Computed values

crystal	space group	case	theory	remark	result
(110)-oriented Mo₅W₄ surface	I4/mmm	t_film = 13.3 Å	PET-MAD-S 1.6 (machine-learned potential)	-	surface energy 3.16 J/m²
(001)-oriented InScSe₃Zn surface	P2₁/m	t_film = 9.7 Å	HSE06 hybrid DFT	-	electron affinity 3.45 eV
Al₃Rh₇	C2/m	-	DFT (PBEsol)	-	volume 13.6 Å³ per atom
CrNi5	Amm2	-	DFT (PBEsol)	-	lattice constant a 3.996 Å; lattice constant b 2.446 Å; lattice constant c 12.81 Å; density 9.165 g/cm³; mean distance to the nearest neighbour 2.424 Å; mean distance from Ni to its 12 nearest neighbours 2.454 Å
(101)-oriented MnSb₂Sr surface	P4/nmm	t_film = 12.2 Å	DFT (PBEsol)	not the ground state	magnetic moment 0.69 μB per atom
AlAsIn₃Sb₃	P3m1	Si_As, on 1 of 4 sublattice sites	rev-vdW-DF2	doubtful: it includes the strain energy of another functional's geometry	substitution energy 1.05 eV
Al₅Co₂IrNi₂	P4mm	-	DFT (PBEsol)	-	lowest optical phonon at the zone centre (negative if imaginary) 84.35 cm⁻¹
(001)-oriented In₉Rh₂ surface	P2₁/c	t_film = 9.7 Å	HSE06 hybrid DFT	-	density of states within about 0.2 eV of the Fermi level 0.356 states/eV per atom
CaTiO₃ (calcium titanate)	R3̄	(101̄1) facet, t_film = 17.4 Å	r2SCAN+rVV10	-	surface energy 1.25 J/m²
Hf6Co4Si3Ge3	Amm2	-	SevenNet-0 (machine-learned potential)	-	bulk modulus 165 GPa
CsCuF3	I4/mcm	neutral F vacancy (6-fold site), 30-atom cell	r2SCAN meta-GGA	-	density of states within about 0.4 eV of the Fermi level 0.247 states/eV per atom
Al₃PtTa₂	P6₃/mmc	-	PBEsol+SOC	-	density of states within about 0.4 eV of the Fermi level 0.393 states/eV per atom